First-principles data

With RPBE//rev-vdW-DF2, we obtain for the reaction Ni(acac)2* → Ni(CH3C(O)CC(CH3)O)(acac)* + H* on Al/Ni-terminated NiAl(110) precovered with 12.2 Al per nm² (1.64 nm² cell, acac: acetylacetonate) (remark: an adsorbed state may be short-lived) an activation barrier from the adsorbed reactant of 1.44 eV.

Calculations on the first intermediate in the aqueous cleavage of the Si-N bond of Si(NH2)2F-N(SiH3)2 (a cluster model of silicon nitride) by acid hydrolysis with H3O⁺ (3 further explicit waters, etchant at 1 mol/L, associative path; at this point: adduct) with B3LYP-D4/C-PCM yield a Si-N distance (bond to the leaving group) of 1.736 Å, a Si-O distance (new bond) of 1.853 Å and an angle between the new bond and the bond to the leaving group of 93 degrees.

With r2SCAN+rVV10//rev-vdW-DF2, we obtain for the reaction AlH(N(CH3)2)2* → Al(N(CH3)2)2* + H* on Al-terminated θ-CuAl2(001) (remark: the same calculation in rev-vdW-DF2 missed its lab check) an activation barrier from the adsorbed reactant of 1.01 eV and an energy of the transition state relative to the gas-phase reactant of -1.93 eV.

With rev-vdW-DF2, we obtain for the step CuCl* + Si* ⟶ SiCl* + Cu* on the Cu(111) slab (remark: this method missed its lab check; the saddle is only one stage's, and another may be higher; a lower minimum lies just before the saddle; DFT didn't follow the whole path; the top lies below the separated reactants or products) an activation barrier from the separately adsorbed reactants of -0.09 eV.